Calculated properties

| crystal | symmetry | system | functional | remark | magnetic moment per atom [Bohr magnetons per atom] |
|---|---|---|---|---|---|
| cubic CoFe4Hf | F-43m, No. 216 | - | optB88-vdW | - | 1.59 |
| triclinic ordered Hf0.5Ti0.5VSeTe3 | P1, No. 1 | at the lattice parameters of HfTiZr2Se2Te6 | r²SCAN+D3(BJ)-ATM | - | 0.23 |
| cubic VBaS3 | Pm-3m, No. 221 | - | mBEEF | doubtful | 0.20 |
| La6GdSe8 | Fm-3m | -1.2% biaxial strain in the (001) plane | hybrid DFT (HSE06) | - | 0.49 |
| trigonal PdCoSrO6 | P-31m, No. 162 | uniaxial strain ε = +2% along [0001] | hybrid DFT (HSE06) | doubtful | 0.11 |
| cubic CoFeTiGe | F-43m, No. 216 | at the lattice parameters of CrFeCoGe | DFT-LDA | - | 0.19 |
| monoclinic V3BaO8 | C2/m, No. 12 | - | hybrid DFT (HSE06) | - | 0.08 |
| FeCu2 | P21/m | +3% shear strain between [100] and [010] | DFT (PBEsol) | not the ground state | 0.00 |
| monoclinic V2Ni2Au2O11 | C2/m, No. 12 | - | PBE+U | - | 0.12 |
| hexagonal Gd2O3 | P-3m1 | +0.5% biaxial strain in the (10-10) plane | DFT (r2SCAN) | - | 2.80 |
| MoCrSb4 | Cm | -1.2% biaxial strain in the (001) plane | HISS | - | 0.00 |
| tetragonal SnAgMn2Se4 | I-42m, No. 121 | - | v2-sregTM | - | 0.00 |
| cubic VS2 | Pa-3, No. 205 | - | HSE06+D3(BJ) | - | 1.00 |
| monoclinic FePSe4 | C2/m, No. 12 | - | PBEsol+SOC | - | 0.16 |
| hexagonal GaPdU | P-62m, No. 189 | - | optB86b-vdW | - | 0.69 |
| Co4Au | I4/m | spins alternating (001) planes | DFT (PBEsol) | - | 0.00 |
| trigonal Fe2SrBa3S9 | P3m1, No. 156 | - | hybrid DFT (HSE06) | not the ground state | 0.04 |
| tetragonal Pd5Mn3 | P4/mmm, No. 123 | ferromagnetic configuration | DFT (PBEsol) | - | 1.68 |
| tetragonal Ni5Fe2Nb | I4/mmm, No. 139 | at the lattice parameters of CrFe2Ni5 | SCAN+rVV10 | - | 0.81 |
| tetragonal CoPt2Fe2Mn | P4/mmm, No. 123 | - | DFT (r2SCAN) | - | 2.15 |
| USb | Pm-3m | - | rVV10 | - | 1.46 |
| hexagonal Sn2Cr | P6222, No. 180 | (0001)-plane biaxial strain: +1.5%, cell clamped out of plane | DFT (PBEsol) | - | 0.85 |
| Co3Pd2Ni3 | P3m1 | - | AM05 | - | 0.98 |
| ReZrSe4 | Cmmm | - | DFT (r2SCAN) | - | 0.31 |